First-principles data

formula & symmetry & theory & energy per atom referenced to the P4/nmm atomic arrangement [meV atom⁻¹] \\
\hline
PdAu & I4/mmm & DFT (PBE) & -17.30 \\
ordered CaTe$_{0.5}$Se$_{0.5}$ & P4/mmm, #123 & MACE-MPA-0 (machine-learned potential) & 1.789 \\